DFT results

We ran r²SCAN on ZnMn3Te4 (zinc manganese telluride) [#160] (remark: not the ground state) and found that its net magnetic moment is 1.9 μB per atom.
When MnPd2Pb [Fm-3m] (on the lattice of MnPd2Sn) is calculated with GGA-PBEsol, the net magnetic moment is 1.0 μB per atom.
When intermetallic MnCu4In [#216] is calculated with HSE, the net magnetic moment is 0.7 μB per atom.
We ran PBEsol+SOC on intermetallic RhNi2Ag3 [#123] (in the RhNi2Zn3 lattice) and found that its net magnetic moment is 0.2 μB per atom.
When MnPdCuGe2 [I-4m2] is calculated with HSE, the net magnetic moment is 0.8 μB per atom.
We ran PBEsol+SOC on VCl2 [C2/m] (+4.5% shear strain between [010] and [001]) and found that its net magnetic moment is 0.0 μB per atom.
When intermetallic Ta5Fe [#123] (+1.2% equibiaxial strain in (100)) is calculated with r²SCAN, the net magnetic moment is 0.1 μB per atom.
We ran GGA-PBEsol on FrMnCl3 (francium manganese chloride) [#194] (remark: not the ground state) and found that its net magnetic moment is 1.0 μB per atom.
We ran r²SCAN+rVV10 on CuSiO3 [Pmma] (-1% biaxial strain in the (001) plane) (remark: not the ground state) and found that its net magnetic moment is 0.2 μB per atom.
When Cu2CrGaO4 (copper chromium gallium oxide) [#12] is calculated with HSE, the net magnetic moment is 0.0 μB per atom.
We ran TM on LaEuPo2 [#123] and found that its net magnetic moment is 1.8 μB per atom.
When intermetallic MgRuAl [#47] is calculated with optB86b-vdW, the net magnetic moment is 0.1 μB per atom.
When MgMn2Zn4O7 (magnesium manganese zinc oxide) [#160] is calculated with GGA-PBEsol (remark: not the ground state), the net magnetic moment is 0.7 μB per atom.
We ran HSE on intermetallic Mg2Co3Ga [#166] (-1% equibiaxial strain in (0001)) and found that its net magnetic moment is 1.0 μB per atom.
We ran HSE on intermetallic FeRh3Al2 [#123] (under uniaxial strain of +3% in the [100] direction, other dimensions fixed) and found that its net magnetic moment is 0.8 μB per atom.
We ran r²SCAN+rVV10 on ScTiAu2 [P4/mmm] and found that its net magnetic moment is 0.4 μB per atom.
When intermetallic BaEu4La [#123] is calculated with HSE, the net magnetic moment is 5.1 μB per atom.
We ran GGA-PBEsol on CuMoO4-III [#2] (-1.5% equibiaxial strain in (010)) (remark: not the ground state; doubtful: two programs disagree under PBEsol) and found that its net magnetic moment is 0.1 μB per atom.
When intermetallic ScNb2Mn3 [#123] is calculated with HSE (remark: doubtful: the run may have ended in a false, metastable or unconverged electronic or spin state), the net magnetic moment is 0.6 μB per atom.
We ran GGA-PBEsol on intermetallic WMn2Pt [#123] (+0.8% strain applied along the [110] axis) and found that its net magnetic moment is 0.5 μB per atom.
We ran GGA-PBEsol on FePb3SeTe3 [#160] (remark: not the ground state) and found that its net magnetic moment is 0.5 μB per atom.
When Cr6PdPtN2 (chromium palladium platinum nitride) [#225] (under +4.5% shear between [001] and [110]) is calculated with r²SCAN (remark: doubtful: two programs disagree under PBEsol), the net magnetic moment is 1.1 μB per atom.
We ran PBEsol+SOC on Hg2CuTi-type Ti2CoAl and found that its net magnetic moment is 0.5 μB per atom.
We ran HSE on intermetallic TaMnRu2 [#123] and found that its net magnetic moment is 1.0 μB per atom.